CuRhF6 (P-3) by SevenNet-l3i5 (machine-learned potential) → bulk elastic modulus 27 GPa
triclinic nitrogen (P-1, #2), 1 GPa by rev-vdW-DF2 → conduction-band effective mass 1.15 mₑ
Ca2TaZrO6 (R3) by MS-PBEl (remark: doubtful: it includes the strain energy of another functional's geometry) → formation energy from the elements -2.97 eV/atom
monoclinic ordered Ta0.5Nb0.5S2 (P2/m, #10) by rev-vdW-DF2 (remark: doubtful: the result may have an error that comes from the set-up or the analysis) → reflectance at 589 nm 24.92 %, refractive index at 589 nm 1.589, extinction coefficient k at 589 nm 1.328